Simulation summary

1. near-interface N_O in an a-SiO2/a-InGaZnO4 stack, d_int = 1.1 Å (in a-InGaZnO4, from interface #2): r2SCAN (remark: one site in one model; one charge is only metastable; the glass itself may hold the carrier; includes a wider rearrangement of the stack; the same calculation in HSE06 missed its lab check) (+1/0) charge transition level above the a-InGaZnO4 VBM -0.11 eV